Computed values

[DD-r²SCAN + one-dimensional multiphonon theory with HSE06 coupling] β-Ga2O3 (C2/m), vacancy-Mg pair (V(Ga)–Mg(Ga)), on two Ga sites with 4 and 6 O neighbours (mean bond lengths 1.84 and 2.00 Å, respectively), total moment 1 μB at q = +1 and 2 μB at q = 0, metastable geometry at q = +1 and 0 (remark: the same atoms are lower as another defect; may be a broken-symmetry spin state; one charge is never the lowest (negative U); the pair isn't bound at some charges; the carrier's state changes on the way, so the curve is extrapolated; from an extrapolated curve; other routes probably dominate; such values missed their lab check badly, and real capture can be far faster): direct non-radiative multiphonon capture cross-section for electrons at room temperature, defect initially in charge state +1 = 3.7e-24 cm²
[DD-r²SCAN + one-dimensional multiphonon theory with HSE06 coupling] anatase TiO2 (I4_1/amd), Mg on the Ti site, spin-polarized, total moment 1 μB at charge state +1 and 0 μB at charge state 0 (remark: the same atoms are lower as another defect; other routes probably dominate; such values missed their lab check badly, and real capture can be far faster): direct non-radiative multiphonon capture cross-section for electrons at room temperature, defect initially in charge state +1 = 2e-22 cm²